Calculated properties

In the lab, Cr3Se4 (C2/m) shows an ordered moment of 4 μB (for Cr, 4.2 K, Cr I site). When triclinic chromium selenide (Cr3Se4) in P-1 is calculated with HSEsol, the maximum atom-resolved spin moment is 3.445 μ_B.
We ran r²SCAN+rVV10 on triclinic iron titanium oxide (FeTi2O5) in P-1 and found that its maximum atom-resolved spin moment is 3.602 μ_B.
We ran r2SCAN meta-GGA on the (101) surface plane of tetragonal iron indium selenide (FeIn2Se4) in I-42m (slab thickness = 10.3 Å) and found that its maximum atom-resolved spin moment is 3.382 μ_B.
We ran HLE16 on the (001) surface plane of cubic magnesium vanadium sulfide (MgV4S8) in F-43m (slab thickness = 4.9 Å) and found that its maximum atom-resolved spin moment is 2.178 μ_B.
When trigonal RaMnTeO6 in P312 is calculated with DFT (PBEsol), the maximum atom-resolved spin moment is 2.495 μ_B.
We ran DFT-LDA on the (100) surface of MnGe4Se5 in I4 (8.7 Å film) and found that its maximum atom-resolved spin moment is 4.105 μ_B.
We ran DFT-LDA on KOsF6 in R-3m and found that its maximum atom-resolved spin moment is 1.930 μ_B.
When the (100) surface of EuCrO4 in I41/amd (3.6 Å film) is calculated with HSE06 hybrid DFT, the maximum atom-resolved spin moment is 6.437 μ_B.
As measured, VOCl (Pmmn) has an ordered moment of 1.48 μB (orthorhombic, for V, 4 K). When orthorhombic VOCl in Pmmn is calculated with HSE06 hybrid DFT, the maximum atom-resolved spin moment is 1.879 μ_B.
When orthorhombic barium gold vanadium selenide (BaAu2VSe4) in I222 is calculated with HSE06 hybrid DFT, the maximum atom-resolved spin moment is 1.219 μ_B.
We ran BEEF-vdW on P substituting for S (next to 3 Ba, 1 Ca and 2 Sr) in Ba2SrCaS4 in P2/m (1 in 16) (remark: doubtful: differences from other cells or methods may come from unequal k-meshes, smearings or other settings) and found that its maximum atom-resolved spin moment is 0.316 μ_B.
When a substitutional Nb impurity at the Al site in wurtzite AlN in P63mc (on 1 of 24 sublattice sites) is calculated with DFT (PBEsol) (remark: doubtful: differences from other cells or methods may come from unequal k-meshes, smearings or other settings), the maximum atom-resolved spin moment is 0.859 μ_B.
We ran HSE12s on monoclinic intermetallic Co3PtNi2 in C2/m (remark: doubtful: the run may have ended in a false, metastable or unconverged electronic or spin state) and found that its maximum atom-resolved spin moment is 2.402 μ_B.
When the (100) surface plane of tetragonal intermetallic FeCoPd2 in I4/mmm (slab thickness = 3.7 Å) is calculated with DFT (PBEsol) (remark: doubtful: the result may have an error that comes from the set-up or the analysis), the maximum atom-resolved spin moment is 3.154 μ_B.
When the (010) surface of MgSm2IrO6 in P21/c (8.4 Å film) is calculated with DFT (PBEsol), the maximum atom-resolved spin moment is 5.012 μ_B.
When the (11-20) surface of KPrTe2 in R-3m (4.6 Å film) is calculated with HSEsol, the maximum atom-resolved spin moment is 1.931 μ_B.
When the (101) surface plane of tetragonal Gd2O2Te in I4/mmm (slab thickness = 11.2 Å) is calculated with PBEsol+SOC, the maximum atom-resolved spin moment is 6.731 μ_B and the maximum absolute local orbital moment is 0.027 μ_B.
When rhombohedral calcium zinc ruthenium oxide (CaZn3RuO6) in R-3c is calculated with HSE06 hybrid DFT, the maximum atom-resolved spin moment is 1.662 μ_B.
When a substitutional Sn impurity at the Al site in orthorhombic K2H2AlOF5 in Cmcm (on 1 of 4 sublattice sites) is calculated with DFT (PBEsol) (remark: doubtful: differences from other cells or methods may come from unequal k-meshes, smearings or other settings), the maximum atom-resolved spin moment is 0.229 μ_B.
We ran DFT (PBEsol) on the neutral In self-interstitial in trigonal molybdenum zinc indium fluoride (MoZnInF6) in P312 (supercell size: 27 atoms) and found that its maximum atom-resolved spin moment is 1.908 μ_B.
When cubic rubidium manganese iodide (Rb2MnI6) in Fm-3m is calculated with r²SCAN+rVV10, the maximum atom-resolved spin moment is 3.668 μ_B.
When a substitutional S impurity at the I site in a sheet of SrHI (on 1 of 8 sublattice sites) is calculated with r2SCAN meta-GGA (remark: doubtful: two programs disagree under PBEsol), the maximum atom-resolved spin moment is 0.674 μ_B.
When monoclinic cesium rhodium oxide (Cs4RhO4) in C2/m is calculated with WC, the maximum atom-resolved spin moment is 1.413 μ_B.
When CoPtF6 in P-31c is calculated with r²SCAN+rVV10, the maximum atom-resolved spin moment is 2.678 μ_B.